Within DFT-r2SCAN, a Ga vacancy near the interface of Al2O3 on GaN(0001) (4.2 Å into the GaN from interface 2, the N face, (000-1), of GaN against Al2O3, at a site bonded to 4 N) (remark: one site in one model; a metastable level in HSE06; the defect moves or rebonds away from this site; includes a wider rearrangement of the stack; not converged with the cell's size; the same calculation in HSE06 missed its lab check) is found to have a +3/+2 trap level above the GaN valence band edge of 0.68 eV.